First-principles data

La5 Sn1 Zn2 (#140), (1 0 1) surface, top layer half a plane of La, then La and Zn | r2SCAN meta-GGA | surface formation energy 0.9 J m⁻²
P1 Se4 Y1 (#2) | r2SCAN+rVV10 | exfoliation energy normalised by in-plane area 15.2 meV/Å² | per-atom exfoliation energy 58 meV atom⁻¹ | single-layer ionisation potential 6.29 eV | single-layer electron affinity 4.48 eV
Cd2 O14 P4 Si1 (#15), (1 0 0) surface, top layer Cd, then O, from the bulk band edges | r2SCAN meta-GGA | VBM depth below vacuum 7.5 eV
strontium magnesium molybdenum oxide (#87), (1 0 1) surface, top layer half a plane of Mg, then O, from the bulk band edges | HSE06 hybrid DFT | conduction band minimum below the vacuum level 1.7 eV
MgCdSi2As4 (I-4), Fe on Mg's site | r2SCAN with HSE06 band edges | E_ZPL (hole capture, initial charge -1) 1.33 eV | Franck–Condon relaxation energy on hole trapping by the -1 charge state 0.12 eV | average phonon energy ⟨ħω⟩ for hole trapping at a defect of charge -1 24 meV | lower bound on the HR factor for hole capture at charge -1 5.0 | classical hole capture barrier (q = -1) 3.04 eV | luminescence band maximum for radiative capture of a hole by the defect with charge -1 1.21 eV
LaY2ScSe6 (R3), (01-12) surface, ending in 2 Se over La, from the bulk band edges | r2SCAN+rVV10 | VBM depth below vacuum 5.5 eV
ordered AgInTe0.5Se1.5 (#5), silver on the indium site | r2SCAN+rVV10 with HSE06 band edges (remark: further charges may be stable) | no. of unpaired e⁻ (charge -1) 1 | no. of unpaired e⁻ (charge -2) 0.00
monoclinic gallia, calcium–carbon complex (Ca_Ga–C_O) | r2SCAN meta-GGA (remark: the host may rearrange around C_O–Ca_Ga(+1)) | metastable (+2/+1) thermodynamic transition level above the valence band edge 1.51 eV
DyOs2 (P63/mmc), (10-10) surface, ending in Dy2Os over 2 Os | r2SCAN meta-GGA | E_vac − EF 3.1 eV
Al5 Co6 Fe1 (#65) | r2SCAN meta-GGA | volume per atom 11 Å^3/atom
β-NaFeO2-type magnesium silicon nitride, self-localized hole | r2SCAN meta-GGA | trapping energy 0.12 eV | Et − Ev 0.74 eV | distortion energy E_dist 0.62 eV | hopping activation energy Ea 0.05 eV
yttrium tetraboride (#127), (2 2 1) surface, top layer half a plane of B, then Y | r2SCAN meta-GGA | surface formation energy 2.1 J m⁻²
Mg3 O6 W1 (#148), niobium dopant on a tungsten site, 3a (0, 0, 0) | HSE06 hybrid DFT | (+1/-1) thermodynamic transition level above the valence band edge 0.89 eV | (+1/-1) thermodynamic transition level below the conduction band edge 3.92 eV
Mg6 O8 Sn1 (#225), cobalt dopant on a tin site | HSE06 hybrid DFT (remark: further charges may be stable; The perfect crystal gains by a distortion that a defect or a carrier set off in another calculation, so it is probably unstable at 0 K, and these numbers are for the undistorted form) | (+1/0) thermodynamic transition level above the valence band edge 0.33 eV | (+1/0) thermodynamic transition level below the conduction band edge 5.25 eV | (0/-1) thermodynamic transition level above the valence band edge 2.13 eV | (0/-1) thermodynamic transition level below the conduction band edge 3.44 eV | (-1/-2) thermodynamic transition level above the valence band edge 4.58 eV | (-1/-2) thermodynamic transition level below the conduction band edge 0.99 eV
calcium difluoride (#225), vacancy–oxygen complex (Va_F–O_F) | PBE0 | complex binding energy (isolated defects minus complex) for O_F (q = 0) + Va_F (q = +1) ⇌ (O_F-Va_F) (q = +1) 0.18 eV | complex binding energy (isolated defects minus complex) for O_F (q = -1) + Va_F (q = +1) ⇌ (O_F-Va_F) (q = 0) 0.66 eV | complex binding energy (isolated defects minus complex) for O_F (q = -1) + Va_F (q = 0) ⇌ (O_F-Va_F) (q = -1) 0.06 eV | complex binding energy (isolated defects minus complex) for O_F (q = -1) + Va_F (q = -1) ⇌ (O_F-Va_F) (q = -2) -0.59 eV
Cu6As4S9 (P1), Fe on As's site, site 1a at 0.87 0.29 0.37 | r2SCAN with HSE06 band edges (remark: further charges may be stable) | no. of unpaired e⁻ (charge -1) 4 | no. of unpaired e⁻ (charge -2) 3
MgP4 (P21/c), O on P's site, site 4e at 0.25 0.21 0.75 | DD-RSH-CAM (remark: further charges may be stable) | (+1/-1) thermodynamic transition level above the valence band edge 0.71 eV | (+1/-1) thermodynamic transition level below the conduction band edge 0.54 eV
calcium indium sulfide (#66), indium on the calcium site | r2SCAN with HSE06 band edges | (+1/0) thermodynamic transition level above the valence band edge 1.49 eV | (+1/0) thermodynamic transition level below the conduction band edge 1.61 eV | (0/-1) thermodynamic transition level above the valence band edge 1.68 eV | (0/-1) thermodynamic transition level below the conduction band edge 1.43 eV
Al3 Pt4 Sn1 Sr2 (#115), (0 0 1) surface, top layer Al, then 2 Pt and, on the other side, top layer Sr, then Pt | r2SCAN meta-GGA | surface energy averaged over both terminations 1.12 J m⁻² | isotropic part of the mean tensile surface stress 0.3 N/m
GeO2, Cl migration by the interstitial mechanism, α-quartz, charge +1 | r2SCAN meta-GGA (remark: this method missed its lab check) | migration energy along the [0 0 1] direction 0.95 eV
diamond (carbon), nitrogen–aluminum complex (N_C–Al_C) | r2SCAN meta-GGA | complex binding energy (isolated defects minus complex) for Al_C (q = 0) + N_C (q = +1) ⇌ (Al_C-N_C) (q = +1) 2.34 eV | complex binding energy (isolated defects minus complex) for Al_C (q = -1) + N_C (q = +1) ⇌ (Al_C-N_C) (q = 0) 3.09 eV | complex binding energy (isolated defects minus complex) for Al_C (q = -1) + N_C (q = 0) ⇌ (Al_C-N_C) (q = -1) 1.90 eV | complex binding energy (isolated defects minus complex) for Al_C (q = -1) + N_C (q = -1) ⇌ (Al_C-N_C) (q = -2) 1.33 eV
(La0.25Bi0.75)2Sn2O7 (#227), random mixed crystal | r2SCAN meta-GGA (remark: The cell didn't keep the structure that is given, since the atoms of one kind of site moved 0.29 Å together, so its values are those of a distorted form) | volume per atom 14 Å^3/atom
stannite-type Cu2CdGeTe4, fluorine dopant on a tellurium site, at the allowed chemical potentials that minimize its formation energy | r2SCAN+rVV10 with HSE06 band edges | defect formation energy at the valence band maximum (q = -1) 2.17 eV
O4 Ta1 V1 (#12), (0 1 0) surface, top layer half a plane of O4 Ta1 V1, then O4 Ta1 V1 | r2SCAN+U | surface formation energy 1.1 J m⁻²